Within hybrid DFT (HSE06), MgHf2CN2 (space group P-3m1, #164) is found to have a volume of 11.7 Å³ per atom.